Simulation summary

formula, space group, case, theory, volume [Å³ per atom]
rhombohedral CSiTaZr, #160, at 3 GPa, DFT (PBEsol), 14.5